Simulation summary

According to N12, Fe_Ir in IrGaAl4 (space group #70) (1 out of 4) has a substitution energy of 1.8 eV.
According to DFT-LDA, a 2D slab of 1T-TiTe2 (space group #164) (3L) has a cleavage energy of 0.4 J m-2.
According to HSE06 hybrid DFT, H3Sn2PCO3Cl2 (space group #2) has a calculated max. energy gap near EF of 4.228 eV and a calculated energy gap between occupied and unoccupied states of 4.228 eV.
At the PET-MAD-S 1.6+D3(BJ) (machine-learned potential) level, CsHg2TlTe2Se2 (space group #5) shows a bulk modulus K of 14 GPa.
At the MS-PBEl level, the (100) face of NbAu4 (space group #87) (thickness t = 9.6 Å) shows a calculated band gap of 0.0 eV.
At the DFT (PBEsol) level, neutral V_Mn in HMnNiO3 (space group #36) (24-atom simulation cell) shows a M_tot per cell of 3 μB and a largest on-site spin moment of 2.430 μB.
According to DFT (PBEsol), a film with its surfaces parallel to the (001) planes of CaInF6 (thickness of about 13 Å, with substitution of the outermost F by Cl) has an electron work function of 8.3 eV.
According to HSE06 hybrid DFT, Cu_Rh in NbRh3 (space group #221) (4.17% Cu substitution) has a density of states N(E) averaged over approximately EF ± 0.4 eV of 0.440 states/eV per atom.
According to HSE06 hybrid DFT, TaW3N4 (space group #187) has a density of states N(E) averaged over approximately EF ± 0.2 eV of 0.371 states/eV per atom.
According to r2SCAN+D3(BJ), the (010) face of MgPd6Zn5 (space group #65) (thickness t = 12.3 Å) has an electron work function of 4.4 eV.
According to r2SCAN+rVV10, I substituting for Te (site 2 of 2) in W2S2SeTe (space group P3m1) (1 in 6) (remark: doubtful) has a calculated max. energy gap near EF of 0.293 eV.
According to r2SCAN meta-GGA, C_Ge (site 2 of 7) in Sn2Si5Ge7 (space group #1) (1 out of 14) has a calculated max. energy gap near EF of 0.496 eV and a calculated energy gap between occupied and unoccupied states of 0.496 eV.
According to DFT (PBEsol), Bi_Zr (4-fold site) in Zr3TiO8 (space group #42) (1 out of 6) (remark: doubtful: it relaxed to a cell whose proportions differ from the given one's by over 8%) has a substitution energy of 8.1 eV.
According to r2SCAN+rVV10, Se_Al in zinc-blende AlP (space group #216) (1 out of 27) (remark: doubtful) has a M_tot per cell of 0.168 μB and a largest on-site spin moment of 0.029 μB.
At the r2SCAN meta-GGA level, the (110) face of CsCl-type TmCd (thickness t = 5.2 Å) (remark: doubtful) shows an electron work function of 3.4 eV.
At the PET-OMat-S (machine-learned potential) level, Sc4AgZn (space group P4/mmm) shows an average volume per atom of 22 A^3/atom.